Crystal  Symmetry  Functional  Shear modulus [GPa]  Elastic modulus [GPa]
Ga2MgGeN4  I-42m, No. 121  r²SCAN+rVV10  100  254